Calculations on the reaction [C4H9S]* + MoCl5 → Cl* + [C4H9S]MoCl4* at a full inhibitor layer of butanethiol (bound by BuSH → C4H9S* + ½ H2; 5.9 per nm²), less one molecule per cell, on clean Mo(110) (lateral cell area 1.54 nm², under 10 Pa of gas) with transition-state theory on r²SCAN+rVV10 (remark: not checked against measurements; from a constrained structure, not a true saddle; the top may be a constrained point on the way into the layer; with estimated vibrations) yield a log10 of the reactive uptake coefficient at 400 °C of 0.0. With transition-state theory on r²SCAN+rVV10, we obtain for the reaction RuO4 → RuO3* + O* at a full inhibitor layer of isopropanol (bound by iPrOH → C3H7O* + ½ H2; 5.0 per nm²), less one molecule per cell, on bare TiN(100) (1.78 nm² cell, gas at 10 Pa) (remark: not checked against measurements; from a constrained structure, not a true saddle; its electronic state is in doubt; with estimated vibrations) a log10 of the reactive uptake coefficient at 250 °C of 0.0. Calculations on the reaction Si2Cl6 → Si(SiCl3)Cl2* + Cl* at a full inhibitor layer of aniline (bound by aniline → C6H6N* + ½ H2; 2.0 per nm²), less one molecule per cell, on clean W(110) (lateral cell area 1.48 nm², under 10 Pa of gas) with transition-state theory on r²SCAN+rVV10 (remark: not checked against measurements; an upper limit; with estimated vibrations) yield a log10 of the reactive uptake coefficient at 400 °C of 0.0.